DFT results

Within r2SCAN, rhombohedral SnInAu (R-3m) is found to have a volume of 24 Å³ per atom.
Within r2SCAN, a neutral missing Ga atom (site 4 of 4) in monoclinic AlGa4PAs4 (Cm) (30-atom cell, from the pure elements) (remark: doubtful: it includes the strain energy of another functional's geometry) is found to have a formation energy of 4.4 eV.